Q: What does r2SCAN on HSE06 geometries give for the carbon interstitial in baddeleyite (ZrO2) (charge +3, spin 1/2, about C1 symmetry, nucleus: Zr with 7 O at 2.03 to 2.25 Å and 1 C at 2.65 Å, 2.65 Å from the atom with the most spin) (remark: this charge is never the stable one)?
A: The integrated spin magnetization in the atom's Voronoi volume is 0.009 electrons.

Q: What does hybrid DFT (HSE06) give for a missing gallium atom neighboring a tungsten dopant on an indium site in InGaZnO4 (space group P2/m, no. 10) (Ga and Zn ordered in rows, charge +2, spin 1, on the In site with 6 O at a mean 2.19 Å, about C1 symmetry, nucleus: Zn with 4 O at 1.92 to 2.00 Å, 4.09 Å from the atom with the most spin)?
A: The integrated spin magnetization in the atom's Voronoi volume is 0.017 electrons, the atomic s spin population ρs (PAW sphere) is -0.007 electrons, the p-orbital spin population in the atom's PAW sphere is -0.006 electrons and the Nd↑ − Nd↓ in the atom's PAW sphere is 0.029 electrons.

Task: estimate the DD-PBE0 on HSE06 geometries result for interstitial Ru in monoclinic HfO2 (space group P21/c) (charge -1, spin 1/2, about C1 symmetry, nucleus: Hf with 7 O at 2.11 to 2.29 Å and 1 Ru at 2.72 Å, 2.72 Å from the atom with the most spin) (remark: this charge is never the stable one).
Answer: integrated spin magnetization in the atom's Voronoi volume -0.018 electrons

Q: What does PBEsol on HSE06 geometries give for N on O's site next to a vacancy of O in HfSiO4 (space group I41/amd) (charge 0, spin 1/2, about Cs symmetry, nucleus: Hf with 7 O at 2.04 to 2.23 Å, 3.71 Å from the atom with the most spin) (remark: this charge is never the stable one)?
A: The integrated spin magnetization in the atom's Voronoi volume is 0.121 electrons.

Task: estimate the PBEsol on HSE06 geometries result for P on N's site in beta-Si3N4 (space group P63/m) (charge -1, spin 1/2, on the N site with 3 Si at a mean 1.74 Å, about C1 symmetry, nucleus: Si with 4 N at 1.72 to 1.80 Å and 1 Si at 2.45 Å, 2.45 Å from the atom with the most spin) (remark: this charge is never the stable one).
Answer: integrated spin magnetization in the atom's Voronoi volume 0.168 electrons

Task: estimate the r2SCAN on HSE06 geometries result for the oxygen interstitial neighboring a missing silicon atom in 4H-SiC (4H polytype, charge -1, spin 1/2, on the hexagonal site of Si, about Cs symmetry, nucleus: C with 4 Si at 1.87 to 1.89 Å, 2.87 Å from the atom with the most spin, mean of 2 alike).
Answer: integrated spin magnetization in the atom's Voronoi volume 0.033 electrons

Task: estimate the hybrid DFT (HSE06) result for nitrogen at a substitutional site neighboring gold at a substitutional site in diamond cubic Si (charge +1, spin 1/2, about C1 symmetry, nucleus: Si with 3 Si at 2.32 to 2.37 Å and 1 Au at 2.42 Å, 4.07 Å from the atom with the most spin).
Answer: integrated spin magnetization in the atom's Voronoi volume 0.172 electrons, atomic s spin population ρs (PAW sphere) 0.007 electrons, p-orbital spin population in the atom's PAW sphere 0.066 electrons and Nd↑ − Nd↓ in the atom's PAW sphere 0.002 electrons

Task: estimate the PBEsol on HSE06 geometries result for the hydrogen interstitial neighboring an oxygen antisite on the nitrogen site in sinoite (Si2N2O) (charge +1, spin 1/2, about C1 symmetry, nucleus: Si with 1 O at 1.62 Å and 3 N at 1.72 to 1.73 Å, 2.85 Å from the atom with the most spin) (remark: this charge is never the stable one).
Answer: integrated spin magnetization in the atom's Voronoi volume 0.000 electrons

Q: What does hybrid DFT (HSE06) give for As on Si's site next to F on O's site in alpha-quartz SiO2 (space group P3221) (charge +1, spin 1/2, about C1 symmetry, nucleus: Si with 4 O at 1.59 to 1.67 Å, 3.02 Å from the atom with the most spin) (remark: this charge is never the stable one)?
A: The integrated spin magnetization in the atom's Voronoi volume is 0.001 electrons, the atomic s spin population ρs (PAW sphere) is -0.001 electrons, the p-orbital spin population in the atom's PAW sphere is -0.001 electrons and the Nd↑ − Nd↓ in the atom's PAW sphere is 0.001 electrons.

Task: estimate the PBEsol on HSE06 geometries result for Mn on In's site in bixbyite In2O3 (space group Ia-3) (charge 0, spin 2, on the In site with 6 O at a mean 2.19 Å, about C2 symmetry, nucleus: Mn with 6 O at 1.93 to 2.30 Å, part of the defect and with the most spin).
Answer: integrated spin magnetization in the atom's Voronoi volume 3.570 electrons

Q: What does hybrid DFT (HSE06) give for interstitial Fe in zinc-blende SiGe (space group F-43m) (an ordered alloy, charge 0, spin 1, about Td symmetry, nucleus: Ge with 4 Si at 2.40 Å, 4.8 Å from the atom with the most spin, mean of 4 alike)?
A: The integrated spin magnetization in the atom's Voronoi volume is 0.000 electrons, the atomic s spin population ρs (PAW sphere) is -0.002 electrons and the p-orbital spin population in the atom's PAW sphere is 0.002 electrons.

Q: What does PBEsol on HSE06 geometries give for an arsenic dopant on a nitrogen site in wurtzite AlN (space group P63mc, no. 186) (charge +3, spin 1/2, about C1 symmetry, nucleus: Al with 4 N at 1.86 to 1.91 Å, 4.97 Å from the atom with the most spin)?
A: The integrated spin magnetization in the atom's Voronoi volume is 0.009 electrons.

Q: What does r2SCAN on HSE06 geometries give for a divacancy (V2) in C (space group Fd-3m, no. 227) (charge +1, spin 1/2, about Cs symmetry, nucleus: C with 4 C at 1.54 to 1.56 Å, 2.43 Å from the atom with the most spin, mean of 2 alike, the lower in isotropic coupling's size of 2 such) (remark: may be spin-contaminated)?
A: The integrated spin magnetization in the atom's Voronoi volume is 0.023 electrons.

Task: estimate the PBEsol on HSE06 geometries result for Mg on Sn's site in rutile SnO2 (space group P42/mnm) (charge 0, spin 1, about C2v symmetry, nucleus: Sn with 6 O at 2.01 to 2.15 Å, 2.15 Å from the atom with the most spin, mean of 2 alike) (remark: not a gapped ground state in this method).
Answer: integrated spin magnetization in the atom's Voronoi volume -0.006 electrons

Task: estimate the DD-PBE0 on HSE06 geometries result for a tin dopant on an aluminum site in alpha-Al2O3 (space group R-3c, no. 167) (charge 0, spin 1/2, about C3 symmetry, nucleus: Sn with 6 O at 2.07 to 2.21 Å, part of the defect and with the most spin) (remark: this charge is never the stable one).
Answer: integrated spin magnetization in the atom's Voronoi volume 0.408 electrons